Simulation summary

HfSn3S3Se5 (#156), +1.5% [11-20] uniaxial strain, lateral dimensions fixed by r2SCAN+D3(BJ) -> mean nearest-neighbour distance 2.632 Å, shortest bond length from Sn to its first coordination sphere 2.593 Å, first-shell Sn bond distance (max.) 2.704 Å
PtCu4 (#87) by r²SCAN -> electronic density of states near the Fermi level (within about 0.2 eV) 0.307 states/eV per atom
hexagonal Pd2Ge (#189), ε_biax = +1% in the (0001) plane by PBEsol -> cell volume per atom 14.7 A^3/atom
Ti2Ru (#139) by PBEsol -> electron-phonon resistivity at 300 K 18.6 μΩ cm
ZrAlB4 (#51), superlattice, 2/2 stacking by PBEsol -> electron-phonon resistivity at 300 K 14.5 μΩ cm
MnCu4In (#216), +3% uniaxial strain parallel to [110] by r²SCAN (remark: without LO-TO splitting) -> top zone-centre optical mode 323 1/cm
PdAuZn (I4mm) by HSE12s (remark: doubtful: it relaxed to a cell whose proportions differ from the given one's by over 8%) -> calculated electronic band gap 0.00 eV
W8Pd (#139) by OFR2 -> cell volume per atom 15.7 A^3/atom
Ca3ZnSn2 (#123) by PBEsol -> electronic density of states near the Fermi level (within about 0.2 eV) 0.428 states/eV per atom, orientationally averaged unscreened plasma frequency 4.994 eV, in-plane Drude plasma frequency 5.813 eV, ħω_p,c 2.688 eV, orientation-averaged ρλ product 16.52 10⁻¹⁶ Ω m², bulk resistivity × MFP, basal plane 12.50 10⁻¹⁶ Ω m²
MnVFe10 (#12) by PBEsol (remark: doubtful) -> formation energy per atom -0.03 eV per atom
YTi2Al6 (#191) by MACE-MPA-0 (machine-learned potential) -> bulk elastic modulus 86 GPa
LaV2CoIr (#63) by r2SCAN+rVV10 -> electronic density of states near the Fermi level (within about 0.2 eV) 0.731 states/eV per atom
SrCaMgAsP (Cmc21) by HSE06 -> average electron effective mass 0.34 m0
HfZr2VN4 (#156) by PET-OMat-S (machine-learned potential) -> Hill-averaged shear modulus GH 116.4 GPa, Young's modulus (Voigt–Reuss–Hill average) 301.5 GPa, elastic stiffness coefficient c11 433.2 GPa, elastic stiffness coefficient c12 136.1 GPa, elastic stiffness coefficient c13 143.6 GPa, elastic stiffness coefficient c33 498.6 GPa
Y2ScAg (P4mm) by PBEsol -> calculated electronic band gap 0.00 eV
InGa2NPAs (#1) by PBEsol -> electronic density of states near the Fermi level (within about 0.4 eV) 0.061 states/eV per atom, Hill-averaged shear modulus GH 45.30 GPa, Young's modulus (Voigt–Reuss–Hill average) 116.0 GPa, maximum zone-centre vibrational frequency of the computational cell 553.8 1/cm, E_mix (ref. Ga3NPAs and In3NPAs, both Cm) 39.37 meV per atom, ν (Hill average) 0.280